With r²SCAN with half a core hole, we obtain for a random O atom in amorphous phase of In-Ga-Zn-O with 2:2:1 cation stoichiometry (defect-free) (remark: such values missed their lab check; a learned potential made the glass) an O K-edge XAS centroid (528–548 eV, 1 eV broadening, calibrated to the measured ZnO peak), averaged over the 4 sites bonded to 3 In and 1 Ga of 538.54 eV, an O K-edge XAS centroid (528–548 eV, 1 eV broadening, calibrated to the measured ZnO peak), averaged over the 6 sites bonded to 3 In and 1 Zn of 538.56 eV, an O K-edge XAS centroid (528–548 eV, 1 eV broadening, calibrated to the measured ZnO peak), averaged over the 13 sites bonded to 1 In and 2 Ga of 539.01 eV, a site-averaged O K-edge XANES centroid for O coordinated by 1 In + 2 Ga + 1 Zn (3 sites, range 528–548 eV, broadening 1 eV, aligned to the experimental ZnO peak) of 539.07 eV, a site-averaged O K-edge XANES centroid for O coordinated by 1 In + 1 Ga + 1 Zn (8 sites, range 528–548 eV, broadening 1 eV, aligned to the experimental ZnO peak) of 538.80 eV and a site-averaged O K-edge XANES centroid for O coordinated by 1 In + 1 Ga + 2 Zn (3 sites, range 528–548 eV, broadening 1 eV, aligned to the experimental ZnO peak) of 538.64 eV.
Calculations on a random O atom in amorphous phase of In-Ga-Zn-O with 2:1:1 cation stoichiometry (defect-free) with r²SCAN with a full core hole (remark: such values missed their lab check; a learned potential made the glass) yield a site-averaged O K-edge XANES centroid for O coordinated by 1 In + 2 Ga + 1 Zn (4 sites, range 528–548 eV, broadening 1 eV, aligned to the experimental ZnO peak) of 538.62 eV and a site-averaged O K-edge XANES centroid for O coordinated by 1 In + 1 Ga + 1 Zn (5 sites, range 528–548 eV, broadening 1 eV, aligned to the experimental ZnO peak) of 538.46 eV.
With r²SCAN with a full core hole, we obtain for a hydroxyl's O at interstitial H (charge +1) in amorphous In-Ga oxide (In:Ga = 1:5) (remark: such values missed their lab check; a learned potential made the glass; some sites include a lasting rearrangement of the glass) a centre of gravity of the oxygen K-edge absorption spectrum over 528–548 eV, with 1 eV broadening and calibration to the measured peak of ZnO, averaged across the 14 sites with 2 Ga as bonded neighbours of 539.73 eV, an O K-edge XAS centroid (528–548 eV, 1 eV broadening, calibrated to the measured ZnO peak), averaged over the 5 sites bonded to 2 In and 1 Ga of 539.44 eV, an O K-edge XAS centroid (528–548 eV, 1 eV broadening, calibrated to the measured ZnO peak), averaged over the 9 sites bonded to 1 In and 1 Ga of 539.65 eV, an O K-edge XAS centroid (528–548 eV, 1 eV broadening, calibrated to the measured ZnO peak), averaged over the 4 sites bonded to 1 In and 2 Ga of 539.67 eV, a site-averaged O K-edge onset shift ΔE_onset (32 sites, relative to the same atom in the defect-free cell) of 1.72 eV and an O K-edge absorption onset shift relative to the same atom without the defect, minimum over 32 sites of 0.51 eV.